Computed values

crystal  system  theory  remark  core-level Cu 2p3/2 binding energy (from the Fermi level, calibrated to one measured line) [eV]  core-level Cu 2p3/2 binding-energy shift (relative to the substrate's own line) [eV]
adsorbate-free Cu(111)  surface Cu atom (bonded to 9 Cu, and to F of the adsorbate; 0.1 Å above the adsorbate-free surface's top heavy atom) beside intact adsorbed AlMe2F, coverage 1.14 per nm²  RPBE ΔSCF on r2SCAN+rVV10 geometries  its lab check passed, but had no case like this  932.46  -0.35